Calculated properties

Compound & Space group & System & Functional & Remark & Axial ⁹¹Zr hyperfine coupling b (A∥ = a + 2b) [MHz] \\
\hline
monoclinic ZrO2 & P21/c & interstitial C, charge +3, spin 1/2, about C1 symmetry, nucleus: Zr with 7 O at 2.02 to 2.37 Å, 4.56 Å from the atom with the most spin & PBEsol on HSE06 geometries & this charge is never the stable one; the isotropic part lacks core polarization & -1.14 \\